{"formula": "the reaction CH3NCH2* → CH3NCH* + H* on Si-terminated TiSi(210) (axes b < c < a)", "xc": "harmonic transition-state theory on rev-vdW-DF2", "remark": "this method missed its lab check on barriers", "log10 of the forward rate constant in s⁻¹ (200 °C)": 6.5, "log10 of the forward rate constant in s⁻¹ (300 °C)": 7.7, "log10 of the forward rate constant in s⁻¹ (400 °C)": 8.5, "log10 of the backward rate constant in s⁻¹ (300 °C, per site at unit coverages)": 8.8, "log10 of the reaction probability per collision from the gas (300 °C)": 0.0}